DFT results

[BEEF-vdW] rhombohedral silicon monotelluride (R-3m), Al on the Si site (AlSi), site fraction 1/14: substitution energy = -0.71 eV
[r²SCAN+rVV10+SOC] monoclinic Ga1 In2 Se3 (C2/m), Si on the Ga site (SiGa), site fraction 1/6 (remark: doubtful: it includes the strain energy of another functional's geometry): substitution energy = 1.83 eV
[vdW-DF-cx] trigonal As2 In6 P1 Sb3 (P3m1), Te on the As site (TeAs) (site 2 of 2), site fraction 1/6 (remark: doubtful: it includes the strain energy of another functional's geometry): substitution energy = 0.06 eV
[rMS-RPBEl] luzonite Cu3AsS4, P on the As site (PAs), site fraction 1/4 (remark: doubtful: it includes the strain energy of another functional's geometry): substitution energy = -0.47 eV
[AM05] hexagonal As1 C1 Nb1 Ta1 (P-6m2), Bi on the As site (BiAs) (next to 6 Nb), site fraction 1/8 (remark: doubtful: it includes the strain energy of another functional's geometry): substitution energy = 2.26 eV
[HSE06] Ba3Mn2WO9 (P-3m1), Mg substituting for Mn, 1 in 4 (remark: doubtful: it includes the strain energy of another functional's geometry): substitution energy = -1.60 eV
[PBEsol] Ta3Al2C (P4132), In substituting for Al, 1 in 8: substitution energy = 0.97 eV
[r2SCAN] tetragonal Cd1 Hg1 Mg2 Te4 (I-4), Sb on the Te site (SbTe), site fraction 1/16: substitution energy = 1.90 eV
[HSE06] W3MoS2Te6 (Pmm2), Sb substituting for W (site 3 of 3), 1 in 6 (remark: doubtful: it includes the strain energy of another functional's geometry): substitution energy = 3.23 eV
[r2SCAN] orthorhombic zinc metasilicate (Ibam), Co on the Si site (CoSi), site fraction 1/8 (remark: doubtful: it includes the strain energy of another functional's geometry): substitution energy = 7.11 eV
[optB88-vdW] tetragonal iron disilicide, Sb on the Si site (SbSi), site fraction 1/36 (remark: doubtful: it includes the strain energy of another functional's geometry): substitution energy = 2.25 eV
[HSE06] ZrCrNi4 (F-43m), Ta substituting for Zr, 1 in 4 (remark: not the ground state; doubtful): substitution energy = 0.90 eV